Simulation summary

When Ni<sub>3</sub>ZnO<sub>6</sub> [#146] is calculated with r2SCAN+U, the ΔH<sub>f</sub> is -1.03 eV per atom.
Experiment gives Li2WO4 (trigonal, R-3) a formation enthalpy of -1604 kJ/mol. We ran PBE on Li2WO4 [I-4] and found that its ΔH<sub>f</sub> is -2.24 eV per atom.
We ran r2SCAN+rVV10 on PdNaKS<sub>2</sub> [#59] and found that its ΔH<sub>f</sub> is -1.02 eV per atom.
When HfAuNaF<sub>6</sub> [#174] is calculated with r2SCAN, the ΔH<sub>f</sub> is -2.99 eV per atom.
We ran r2SCAN+rVV10 on Mn<sub>2</sub>CdO<sub>8</sub> [#164] and found that its ΔH<sub>f</sub> is -1.19 eV per atom.
We ran r2SCAN on Sn<sub>2</sub>Ni<sub>2</sub>Mg<sub>13</sub> [#71] and found that its ΔH<sub>f</sub> is -0.07 eV per atom.
We ran r2SCAN+rVV10 on Ba4Zr3S10 [I4/mmm] and found that its ΔH<sub>f</sub> is -2.19 eV per atom.
We ran r2SCAN+rVV10 on silver bismuth ditelluride [#186] and found that its ΔH<sub>f</sub> is -0.18 eV per atom.
When W2Fe3Si [P63/mmc] is calculated with r2SCAN, the ΔH<sub>f</sub> is -0.15 eV per atom.
We ran r2SCAN+U on MnAg<sub>2</sub>F<sub>6</sub> [#136] and found that its ΔH<sub>f</sub> is -2.00 eV per atom.
When FeLi<sub>5</sub>O<sub>4</sub> [#41] is calculated with PBE, the ΔH<sub>f</sub> is -1.77 eV per atom.
We ran r2SCAN on Mo<sub>2</sub>SrBaO<sub>6</sub> [#123] (NM calculation) and found that its ΔH<sub>f</sub> is -2.62 eV per atom.
We ran r2SCAN on TaRb<sub>2</sub>SbO<sub>6</sub> [#187] and found that its ΔH<sub>f</sub> is -2.23 eV per atom.
When Ni<sub>9</sub>Mn<sub>4</sub>Ge<sub>3</sub> [#221] is calculated with r2SCAN+rVV10, the ΔH<sub>f</sub> is -0.24 eV per atom.
We ran r2SCAN on LuPdGa2 [Cmcm] and found that its ΔH<sub>f</sub> is -0.82 eV per atom.
We ran r2SCAN+U on Mn2MoO6 [P312] and found that its ΔH<sub>f</sub> is -1.93 eV per atom.
When ArTl<sub>2</sub>SiF<sub>6</sub> [#139] is calculated with r2SCAN, the ΔH<sub>f</sub> is -2.56 eV per atom.
When PtTa<sub>4</sub>Si [#125] is calculated with PBE, the ΔH<sub>f</sub> is -0.52 eV per atom.
We ran HSE06 on FeCuCa<sub>2</sub>N<sub>2</sub> [#132] and found that its ΔH<sub>f</sub> is -0.61 eV per atom.
When namansilite (MnNaSi<sub>2</sub>O<sub>6</sub>) is calculated with r2SCAN+U+rVV10, the ΔH<sub>f</sub> is -2.72 eV per atom.
When Y<sub>2</sub>CaNaF<sub>9</sub> [#173] is calculated with r2SCAN0, the ΔH<sub>f</sub> is -4.32 eV per atom.
When MgBa<sub>2</sub>B<sub>6</sub>O<sub>12</sub> [#166] is calculated with r2SCAN, the ΔH<sub>f</sub> is -2.85 eV per atom.
We ran r2SCAN+rVV10 on MnN<sub>2</sub>H<sub>4</sub> [#72] and found that its ΔH<sub>f</sub> is -0.38 eV per atom.
We ran r2SCAN+rVV10 on Cu2MgI4 [I-42m] and found that its ΔH<sub>f</sub> is -0.58 eV per atom.
When ScFeSrO<sub>4</sub> [#160] is calculated with r2SCAN+U, the ΔH<sub>f</sub> is -2.79 eV per atom.
When CrFe<sub>4</sub>CuO<sub>8</sub> [#12] is calculated with r2SCAN+U, the ΔH<sub>f</sub> is -1.65 eV per atom.
When Cu<sub>2</sub>LaB<sub>2</sub>C [#139] is calculated with r2SCAN, the ΔH<sub>f</sub> is -0.27 eV per atom.
We ran PBE on ThGeO4 [I41/a] and found that its ΔH<sub>f</sub> is -2.74 eV per atom.
We ran r2SCAN+rVV10 on AlRhO2(OH)2 [Pm] and found that its ΔH<sub>f</sub> is -1.76 eV per atom.
When WOsB [Pnma] is calculated with PBE, the ΔH<sub>f</sub> is -0.21 eV per atom.
We ran r2SCAN+rVV10 on thallium hafnium bromide [#225] and found that its ΔH<sub>f</sub> is -1.35 eV per atom.
When Pt2Si (I4/mmm) is measured, the formation enthalpy is -213 kJ/mol (298 K). When diplatinum silicide [#139] is calculated with PBE, the ΔH<sub>f</sub> is -0.72 eV per atom.